First-principles data

We ran rev-vdW-DF2 on the band of the Si-H stretch of SiH bonded to three Si (one mode per cell) at the reacting site before the step H* + Cl* → HCl(g) (at neighbouring atoms of two dimers in one row (Si-H and Ge-Cl)) on otherwise clean Si(001)-(2×1) surface (computational cell 2.4 nm² in area) (remark: not checked against measurements) and found that its infrared intensity per cell for polarization perpendicular to the surface is 8.2 km/mol.

When the band of the bend of OH bonded to Hf and Zr (the higher in wavenumber of 2 such; one mode per cell) at the reacting site after the step Hf-O-H* + ZrCl4 → Hf-O-ZrCl3* + HCl (earlier: HfCl4 binds at O-H and loses Cl as HCl, then H2O replaces the grafted group's Cl with OH, releasing HCl (three times)) on α-cristobalite SiO2(101) with a single-silanol density of 4.9 nm⁻² (computational cell 1.6 nm² in area) is calculated with GGA-PBEsol (remark: not checked against measurements; the product may have lower forms), the infrared intensity per cell for polarization perpendicular to the surface is 100 km/mol.